DFT results

An O atom (bonded to 3 Ga and 1 Zn; 2.65 Å from the defect) at an O vacancy holding one H (charge +1; as H on metal; the missing O was bonded to 1 In, 2 Ga and 1 Zn; nearest metals Ga at 1.9 Å, Zn at 2.1 Å, In at 2.3 Å, Ga at 2.5 Å and Ga at 2.9 Å) in InGaZnO4 in the amorphous phase was studied in DFT-r2SCAN (remark: such values missed their lab check; a learned potential made the glass), where its nuclear quadrupole coupling constant C_Q of ¹⁷O equals -3.01 MHz and its quadrupolar asymmetry equals 0.77.